Simulation summary

Task: estimate the r2SCAN+rVV10 result for melt-quenched amorphous Si₂₁.₇Ga₁₃.₉O₆₄.₃ (remark: a learned potential made the glass; the cells have voids).
Answer: harmonic heat capacity (100 K) 0.244 J/(g K), harmonic heat capacity (150 K) 0.366 J/(g K), harmonic heat capacity (200 K) 0.466 J/(g K), harmonic heat capacity (250 K) 0.548 J/(g K), harmonic heat capacity (300 K) 0.615 J/(g K) and harmonic heat capacity (400 K) 0.714 J/(g K)

Task: estimate the r2SCAN+rVV10 result for melt-quenched amorphous Si-doped Y₂O₃ (17 cation % Si) (remark: a learned potential made the glass).
Answer: harmonic heat capacity (500 K) 0.554 J/(g K) and harmonic heat capacity (600 K) 0.572 J/(g K)

Q: What does r2SCAN+rVV10 give for melt-quenched amorphous germanium-arsenic-tellurium-selenium (29 at.% Ge, 21 at.% As, 42 at.% Te and 8 at.% Se) (remark: a learned potential made the glass)?
A: The harmonic heat capacity (100 K) is 0.191 J/(g K), the harmonic heat capacity (150 K) is 0.222 J/(g K), the harmonic heat capacity (200 K) is 0.236 J/(g K), the harmonic heat capacity (250 K) is 0.243 J/(g K), the harmonic heat capacity (300 K) is 0.248 J/(g K) and the harmonic heat capacity (400 K) is 0.252 J/(g K).

Q: What does r2SCAN+rVV10 give for melt-quenched amorphous Hf₂₂.₂La₁₆.₈O₄₃.₉N₁₇.₁ (remark: a learned potential made the glass)?
A: The harmonic heat capacity (500 K) is 0.315 J/(g K) and the harmonic heat capacity (600 K) is 0.323 J/(g K).